Compound & Space group & expt. & Functional & Result \\
\hline
NaScF4 & P4/mmm, No. 123 & NaScF4 (hexagonal): refractive index 1.431 (at 589 nm, in the basal plane) & DFT-r2SCAN & lowest zone-center optical phonon frequency (negative if imaginary) 128.7 cm⁻¹; orientationally averaged electronic relative permittivity ε_r,∞ 2.347; n_∞ (orientational average) 1.532; birefringence n_∥ − n_⊥ relative to the optic axis -0.091 \\
AgCd3Ta6 & Amm2, No. 38 & - & PET-MAD-S 1.6 (machine-learned potential) & mean atomic volume 18.6 Å³ per atom \\
Au2PdCuIn2 & C2 & - & r²SCAN-L & DOS within ~0.2 eV of E_F 0.414 states/eV per atom \\
Al2Pt2LaSc & P-3m1, No. 164 & - & DFT-HSE06 & ΔH_f -1.21 eV per atom \\